1. ordered Mg₀.₂Zn₀.₈Se₀.₂Te₀.₅S₀.₃ (Pm): DFT (LDA) (remark: doubtful: it includes the strain energy of another functional's geometry) energy of mixing from MgZn4SeTe4 and MgZn4SeS4 in the R3m structure 15.71 meV/atom